Q: What does r2SCAN on r2SCAN+rVV10 geometries give for a surface O atom (bonded to 3 Zr, and to Zr of the adsorbate; 0.4 Å below the adsorbate-free surface's top heavy atom) beside intact adsorbed Zr(NMe2)4 on bare monoclinic ZrO2(-111) (coverage 0.75 per nm²) (remark: at best metastable, as a reacted form is lower)?
A: The atoms-in-molecules (AIM) charge on O in the ground state is -1.39 e and the Bader atomic charge q(O) in the core-hole final state, hole charge counted is -0.85 e.

Q: What does DFT (r2SCAN) give for the V$_\text{Al}$-V$_\text{O}$ complex in rhombohedral perovskite lanthanum aluminate (net charge -3 e) (remark: the vacancy's electrons may be shared out unevenly)?
A: The q$_{Bader}$(O) averaged over 2 atoms 3.4 Å from the defect center is -1.58 e, the q$_{Bader}$(O) averaged over 2 atoms 3.5 Å from the defect center is -1.58 e and the q$_{Bader}$(La) averaged over 2 atoms 3.7 Å from the defect center is 2.13 e.

Q: What does DFT (r2SCAN) give for the Ge$_\text{Y}$-V$_\text{Y}$ complex in cubic yttrium oxide (charge -2, on the Y site with 6 O at 2.28 Å and the Y site with 6 O at 2.25 to 2.33 Å, atom: O with 3 Y at 2.13 to 2.24 Å, 2.6 Å from the defect)?
A: The QTAIM atomic charge of O in the ground state is -1.43 e and the Bader charge difference Δq of O (defective minus pristine crystal) is 0.04 e.

Q: What does r2SCAN on r2SCAN+rVV10 geometries give for a surface O atom (bonded to 3 Mo, and to W of the adsorbate; 0.2 Å above the adsorbate-free surface's top heavy atom) beside intact adsorbed WCl5 on Mo(110), with half a layer of O in threefold hollows (2×1) (coverage 0.89 per nm²) (remark: partly dissociated, with a bond stretched by over 18%; at best metastable, as a reacted form is lower; may include a change of magnetic state)?
A: The Bader atomic charge q(O) in the core-hole final state, hole charge counted is -0.80 e.

Task: estimate the r2SCAN on r2SCAN+rVV10 geometries result for a surface O atom (bonded to H and 3 Cu; donating an H bond to O; 0.2 Å below the adsorbate-free surface's top heavy atom) beside reacted CF3COOH (split into C2F3O2 (on Cu) and H (on O)) on bare Cu$_{2}$O (111) substrate (0.81 nm⁻² coverage) (remark: another termination may be more stable; the surface is metastable, as it has a lower form; includes a rearrangement of the slab; other products may be lower).
Answer: atoms-in-molecules (AIM) charge on O in the ground state -1.22 e and Bader atomic charge q(O) in the core-hole final state, hole charge counted -0.80 e

Task: estimate the DFT (r2SCAN) result for K on Sn's site in α-SnO (space group P4/nmm) (charge -1).
Answer: q$_{Bader}$(O) averaged over 4 atoms 2.6 Å from the defect center -1.31 e, q$_{Bader}$(Sn) averaged over 4 atoms 3.6 Å from the defect center 1.30 e, q$_{Bader}$(Sn) averaged over 4 atoms 3.7 Å from the defect center 1.32 e and q$_{Bader}$(Sn) averaged over 3 atoms 3.8 Å from the defect center 1.31 e

Q: What does r2SCAN on r2SCAN+rVV10 geometries give for an O atom (in C2CoNO3; bonded to C; one of 2 alike) of the adsorbed product of the step Co(CO)3(NO) → Co(CO)2(NO)* + CO on β-Si3N4(0001) with 6.0 NH2 and 6.0 NH per nm² (coverage 0.67 per nm²) (remark: the product may have lower forms; less sure, as electrons probably drifted into a level that the hole pulls down)?
A: The Bader atomic charge q(O) in the core-hole final state, hole charge counted is -0.69 e and the ΔN$_{Bader}$ of the adsorbate (core-hole state minus ground state, overestimates charge transfer) is 0.17.

Task: estimate the r2SCAN on r2SCAN+rVV10 geometries result for an O atom (in O2; bonded to O, and to Ga of the surface) of reacted O3 (split into O2 (on As and Ga) and O (on As and Ga)) on bare In$_{0.5}$Ga$_{0.5}$As (110) substrate (0.69 nm⁻² coverage) (remark: the alloy is an ordered stand-in; other products may be lower; less sure, as electrons probably drifted into a level that the hole pulls down).
Answer: Bader atomic charge q(O) in the core-hole final state, hole charge counted -0.44 e and ΔN$_{Bader}$ of the adsorbate (core-hole state minus ground state, overestimates charge transfer) 0.64